Calculated properties

orthorhombic Ca6Ni2PdIn3 (Cmmm, No. 65) was studied in LDA (remark: doubtful: it includes the strain energy of another functional's geometry), where its energy of mixing ΔE_mix (reference states: Ca2PdIn and Ca2NiIn, both in space group P4/mmm) equals 2.491 meV/atom.